First-principles data

According to RPBE, Cu diffusion in the fcc Rh matrix, away from grain boundaries (remark: the same calculation in r2SCAN missed its lab check) has a relative stability of substitutional Cu (energy above the lowest-energy Cu state there) of 0.00 eV and a relative stability of the Cu_Rh–V_Rh pair (energy above the most stable Cu state there) of 1.67 eV.
At the ωB97M-V/SMD//B3LYP-D4 level, the aqueous scission of the silicon–germanium bond in SiH2(OH)-GeH3 (a molecular model for SiGe) by HF in the presence of H3O⁺ (3 further explicit waters, etchant at 1 mol/L, its parts already together, associative path) (remark: this method missed its lab check) shows a G_rel of the reactant complex (RC) at 25 °C, with the infinitely separated reactants set to zero of 26.8 kJ/mol, an activation free energy ΔG‡ from the isolated reactants to TS1 at 25 °C (H transfer with formation of the Si-F bond) of 67.5 kJ/mol, a ΔG of the adduct intermediate with respect to the separate reactants at 25 °C of 65.2 kJ/mol, a Gibbs free energy ΔG at 25 °C of the second transition state, involving cleavage of the Si–Ge bond and 2 hydrogen transfers, referenced to infinitely separated reactants of 83.8 kJ/mol and a G_rel of the product complex (25 °C, reference: infinitely separated reactants) of -91.0 kJ/mol.
According to r²SCAN on HSE06 geometries, a substitutional Cu impurity at the Ga site in zinc blende GaP (F-43m) (charge 0, spin 1, about C3v symmetry, nucleus: P with 1 Cu at 2.27 Å and 3 Ga at 2.34 Å, 2.27 Å from the atom with the most spin) (remark: sensitive to the k-mesh) has a net spin within the atom's Voronoi cell of 0.042 electrons.
According to ωB97M(2) with measured sublimation enthalpies and rev-vdW-DF2's formation energy of the solid, the reaction 6 [AlH(CH3)2]2(g) + 1/2 [ScBr3]2(g) → Al3Sc(s) + 6 Al(CH3)3(g) + 3 Al(CH3)2Br(g) + 6 H2(g) (remark: the same calculation in ωB97M-V missed its lab check) has a heat of reaction at 298 K (ΔH) of 3.55 eV.
At the HSE06 on r²SCAN geometries level, 4H-SiC (P63mc) doped with vanadium to 1.3×10²¹ cm⁻³ (2.78% of the carbon sites) (periodic array of neutral dopants, site beside 4 Si (hexagonal), at the undoped r2SCAN lattice, site symmetry m, no spin-orbit coupling) (remark: not checked against measurements; another form is close in energy, and other methods may prefer it) shows a majority-spin VB edge shift (doped − undoped), lowest split level of -0.161 eV, a majority-spin spectral weight of the lowest VBM sublevel of 40 %, a doping-induced valence-band-edge shift ΔE_v for the second-lowest split component (majority spin) of -0.114 eV and a spectral weight of the second-lowest VBM-derived level (majority spin) of 41 %.
At the r²SCAN level, Cl on O's site in amorphous Ga-Zn oxide (Ga:Zn = 1:1) (at an O site originally bonded to Ga at 1.83 Å, Ga at 1.84 Å, Zn at 1.98 Å) (remark: a learned potential made the glass; not checked against measurements; one site in one model; one of its charges may have a lower form; the ion has left its site, so it's more like an interstitial near a neutral vacancy; includes a lasting rearrangement of the glass) shows a transition level (+/−) below E_c of -0.29 eV.
At the r²SCAN+rVV10 level, a freestanding (001)-oriented antipolar Pbca HfO2 thin film with a thickness of 6 cation layers (indexed on a 10.0 × 5.2 × 5.0 Å cell, at +3% biaxial strain, bare) (remark: not checked against measurements; it may have no barrier to the lower form; only metastable) shows an average bond length of 4-fold coordinated surface O of 2.27 angstrom and an average Bader charge of 4-fold coordinated surface O of -1.39 e.
According to B2GP-PLYP-D3(BJ)//ωB97X-D3(BJ), the gas-phase dissociation MnCp(CO)(NH3) → Mn(CO)(NH3) + Cp (remark: not checked against measurements; a ground state's spin is unsure; spin-contaminated) has a BDE(0 K) of 3.34 eV.
According to r²SCAN molecular dynamics, the recoil ejection of SiF2 from the surface of Si0.5Ge0.5(100)-(2×1), with one H on each dimer atom, then modified (H replaced by F: 4.9 per nm²) (kick along the outward normal to the group SiF2 as a whole, which has 2 Si-Si bonds to the surface and whose Si lies 3.01 Å below the highest atom, 1.22 nm² cell at 0 K, one trajectory after a recoil of 5.502 eV) has a displacement of the most displaced slab atom as the departing SiF2 clears the surface of 0.63 angstrom.
At the r²SCAN level, an O atom (bonded to 3 Ga and 1 Zn; 2.41 Å from the defect) at an O vacancy holding two H (charge 0; as two H on metals; the missing O was bonded to 3 Ga; nearest metals Ga at 1.9 Å, Ga at 2.1 Å, Ga at 2.6 Å, Ga at 3.0 Å and Ga at 3.4 Å) in a-GaZnO (Ga:Zn = 5:1) (remark: not checked against measurements; a learned potential made the glass; with the core hole its sign may differ) shows an initial-state ΔBE(O 1s) vs. the O mean in the defect-free film of -0.12 eV and an O 1s binding energy shift in the initial-state approximation, relative to the same atom without the defect of 0.07 eV.
According to ωB97M-V/C-PCM//B3LYP-D4, the aqueous cleavage of the Sn-O bond of Sn(OH)3-OSn(OH)2CH3 (a cluster model of a tin-oxo resist) by HF (3 further explicit waters, etchant at 1 mol/L, a path on which the metal first binds the new group) (remark: this method missed its lab check; the change with temperature is unreliable; the metal has fewer neighbors than in many solids, so may react far more easily than its film; the metal may hold too few waters; ωB97M-V's barriers on metals are below measured ones; forms with a further bridge, which can be much lower, were left out) has a log10 k (Eyring, per bond, k in s⁻¹, 80 °C, 1 M etchant) of 7.4.
At the r²SCAN molecular dynamics level, the recoil ejection of TiH from the surface of TiN (100) (bare starting surface, added hydrogen coverage 2.8 nm⁻²) (kick along the outward normal to the group TiH as a whole, which has 5 Ti-N bonds to the surface and whose Ti lies 1.74 Å below the highest atom, 0.71 nm² cell at 0 K, one trajectory after a recoil of 8.873 eV) shows a vertical displacement of TiH at 125.8 fs of 3.52 angstrom.